Ga7As6Sb in R3m, no. 160, +1% (0001) biaxial strain | r2SCAN | V/N 24.0 A^3/atom